Computed values

We ran r2SCAN on interstitial H in amorphous InGaZnO<sub>4</sub> (cooling rate of 3 × 10¹² K/s) (mean over O[2In+1Ga] environments) (remark: a learned potential made the glass; not checked against measurements) and found that its E − ⟨E⟩ over O sites at q = +1 is -0.13 eV.